| Crystal | Symmetry | Theory | Result |
|---|---|---|---|
| ZrBe2 | P6/mmm | r2SCAN+rVV10 | net magnetic moment μ 0.00 μ_B/atom |
| BiCdBaF | P4/nmm | r2SCAN with spin-orbit coupling | E_inv (r2SCAN, negative for inverted bands) 0.68 eV |
| LiGaAl2 | P4/mmm | r²SCAN | formation energy -0.12 eV per atom |
| sodium tetrabromoaluminate | I41/a | r²SCAN | volume per atom 34.5 Å^3/atom |